Calculated properties

r2SCANh gives a Ru atom occupying a Fe lattice site (Ru_Fe) (site 1 of 3) in Fe4OF7 (Imm2, no. 44) (1 in 12) (remark: doubtful) a theoretical maximum gap around the Fermi energy of 0.833 eV and a theoretical energy gap between occupied and unoccupied states of 0.000 eV.
SevenNet-0+D3(BJ) (machine-learned potential) predicts that Ba3SiO5 (P-43m, no. 215) has a B_0 of 77 GPa.